Computed values

Task: estimate the LAK on r2SCAN geometries result for a Ga atom (bonded to 4 O; to 5 O without the defect; 2.10 Å from the defect) at an O vacancy (charge +2; the missing O was bonded to 1 Ga and 3 Zn; nearest metals Ga at 2.1 Å, Zn at 2.7 Å, Zn at 2.8 Å, Zn at 2.9 Å and Ga at 3.2 Å) in a-GaZnO (Ga:Zn = 1:1) (remark: such values missed their lab check; a learned potential made the glass; includes a lasting rearrangement of the glass).
Answer: ⁷¹Ga quadrupolar coupling constant C_Q 22.5 MHz

Q: What does HSE06 on r2SCAN geometries give for a Ga atom (bonded to 4 O; 2.63 Å from the defect) at an O vacancy holding two H (charge +2; as one H on metal and a hydroxyl; the missing O was bonded to 1 Ga and 3 Zn; nearest metals Ga at 1.7 Å, Zn at 2.1 Å, Zn at 2.3 Å, Zn at 2.9 Å and Ga at 3.4 Å) in amorphous Ga-Zn oxide (Ga:Zn = 1:2) (remark: such values missed their lab check; a learned potential made the glass)?
A: The ⁷¹Ga quadrupolar coupling constant C_Q is 9.5 MHz.

Task: estimate the HSE06 on r2SCAN geometries result for a Ga atom (with a share of the trapped electrons; neighbours O at 1.87, 1.88 and 1.91 Å; nearest metal Ga at 2.70 Å; 1.58 Å from the defect) at an O vacancy (charge 0; the missing O was bonded to 1 In and 2 Ga; nearest metals Ga at 1.5 Å, Ga at 1.6 Å, In at 2.3 Å, Zn at 2.9 Å and Zn at 2.9 Å) in amorphous mixed oxide of indium, gallium and zinc in the atomic proportions 1:2:1 (remark: such values missed their lab check; a learned potential made the glass; the sign means little, as η is near 1).
Answer: ⁷¹Ga quadrupolar coupling constant C_Q -8.2 MHz and quadrupole asymmetry parameter η 0.89

Q: What does LAK on r2SCAN geometries give for a Ga atom (bonded to 4 O; 3.33 Å from the defect) at an O vacancy holding one H (charge -1; as H on metal; the missing O was bonded to 2 Ga and 1 Zn; nearest metals Ga at 1.5 Å, Ga at 1.7 Å, Zn at 2.3 Å, Ga at 3.2 Å and Ga at 3.3 Å) in amorphous mixed oxide of indium, gallium and zinc in the atomic proportions 1:3:2 (remark: such values missed their lab check; a learned potential made the glass; metals trap two of the electrons, and in HSE06 such forms are almost never as stable as charge +1)?
A: The ⁷¹Ga quadrupolar coupling constant C_Q is -7.6 MHz.